{"compound": "α-Ta2C", "space_group": "P-3m1", "system": "(10-10) in-plane biaxial strain of -4.5%, no out-of-plane cell relaxation", "method": "DFT (r2SCAN)", "DOS near EF (about ±0.2 eV) [states/eV per atom]": 0.214, "strain-induced change in total energy [meV/atom]": 131.9, "avg. in-plane stress (+ = tension) [GPa]": -37.64}
{"compound": "TiMn2Fe5", "space_group": "I4/mmm", "system": "(001) biaxial strain, ε = -3%", "method": "DFT (PBEsol)", "remark": "doubtful: it relaxed to a cell whose proportions differ from the given one's by over 8%", "DOS near EF (about ±0.2 eV) [states/eV per atom]": 1.015, "spin polarization P close to the Fermi level [%]": -11.09, "maximum local spin moment [μB]": 1.464, "strain-induced change in total energy [meV/atom]": 25.94, "avg. in-plane stress (+ = tension) [GPa]": -13.24}
{"compound": "Ir5Ni4", "space_group": "I4/mmm", "system": "same cell size and shape as Co5Ni4", "method": "OFR2", "DOS near EF (about ±0.2 eV) [states/eV per atom]": 1.369}
{"compound": "IrPtNi2Al4", "space_group": "I4mm", "method": "hybrid DFT (HSE06)", "DOS near EF (about ±0.2 eV) [states/eV per atom]": 0.295}